Simulation summary

formula, case, theory, remark, result
"bare, unpassivated (0001) surface of the α polymorph of Al2O3", "surface O atom (bonded to 3 Al, and to In of the adsorbate; 0.1 Å below the adsorbate-free surface's top heavy atom; one of 3 alike) beside intact adsorbed InCl3, areal coverage of 0.73 per square nanometer", r²SCAN on r²SCAN+rVV10 geometries, -, "Bader charge on O in the ground state -1.59 e; QTAIM charge of O in the presence of the core hole, including the hole's charge -0.94 e"
"hydroxylated m-HfO2(-111) surface with terminal OH, bridging OH and H2O coverages of 2.3, 2.3 and 2.3 nm⁻²", "surface O atom (bonded to O and 3 Hf; 2.5 Å below the adsorbate-free surface's top heavy atom; one of 2 alike) beside reacted XeF2 (split into Xe (with no bond to the surface) and 2 × F (on Hf)), areal coverage of 0.76 per square nanometer", r²SCAN on r²SCAN+rVV10 geometries, other products may be lower, Bader charge on O in the ground state -0.69 e; initial-state O 1s CLS range over like atoms (max − min) 0.28 eV
A-type lanthanum(III) oxide, "Sr_La-Si_La, defect charge of -2", r2SCAN, -, Bader charge of one O atom 4.7 Å from the defect center -1.44 e; Bader charge of one La atom 4.8 Å from the defect center 2.06 e; Bader charge of one O atom 4.8 Å from the defect center -1.40 e; Bader charge of one La atom 4.9 Å from the defect center 2.08 e
"hydroxylated anatase TiO2(001), with 4.7 terminal OH per nm²", "surface O atom (bonded to Ti, and to Ga of the adsorbate; accepting an H bond from O; 0.1 Å below the adsorbate-free surface's top heavy atom) beside the adsorbed product of the step O-H* + GaMe3 → O-GaMe2* + CH4, coverage 0.78 per nm²", r²SCAN on r²SCAN+rVV10 geometries, the real surface's full reconstruction is left out; the product may have lower forms, "Bader charge on O in the ground state -1.14 e; QTAIM charge of O in the presence of the core hole, including the hole's charge -0.72 e"
sandwich of non-crystalline Al2O3 between molybdenum (110) slabs enriched in oxygen by 6.2 atoms per nm², O atom (bonded to 1 Al at 1.77 Å and 3 Mo at 2.08 to 2.22 Å; 3.2 Å from the defect's centre; 1.3 Å outside the electrode's outer plane) at C on O's site (0.9 Å outside the electrode's outer plane) in a stack, r2SCAN, "one small model of the interface; the stack has a lower, rebuilt form; includes a wider rearrangement of the stack; atoms move off their sites", Bader charge on O in the ground state -1.39 e
clean (110) surface of RuAl, "O atom (bonded to C, and to Ru of the surface; one of 2 alike) of intact adsorbed dicobalt hexacarbonyl tert-butylacetylene, areal coverage of 1.00 per square nanometer", r²SCAN on r²SCAN+rVV10 geometries, "partly dissociated, with a bond stretched by over 18%; at best metastable, as a reacted form is lower", "Bader charge on O in the ground state -1.13 e; QTAIM charge of O in the presence of the core hole, including the hole's charge -0.76 e; increase in the adsorbate's Bader electron population with the core hole (an overestimate of the charge transfer) 0.92; initial-state O 1s CLS range over like atoms (max − min) 0.05 eV"
"hydroxylated monoclinic ZrO2(-111), with 4.5 bridging OH per nm²", "surface O atom (bonded to 3 Zr, and to Al of the adsorbate; 0.9 Å below the adsorbate-free surface's top heavy atom) beside the adsorbed product of the step O-H* + AlMe2Cl → O-AlMeCl* + CH4, coverage 0.75 per nm²", r²SCAN on r²SCAN+rVV10 geometries, the product may have lower forms, "Bader charge on O in the ground state -1.49 e; QTAIM charge of O in the presence of the core hole, including the hole's charge -0.90 e"
clean (010) surface of β-Ga2O3, "surface O atom (bonded to 2 Ga, and to Si of the adsorbate; level with the adsorbate-free surface's top heavy atom) beside reacted Si2H6 (split into H5Si2 (on O) and H (on Ga)), areal coverage of 0.73 per square nanometer", r²SCAN on r²SCAN+rVV10 geometries, "the surface is metastable, as it has a lower form; other products may be lower", "Bader charge on O in the ground state -1.48 e; QTAIM charge of O in the presence of the core hole, including the hole's charge -0.89 e"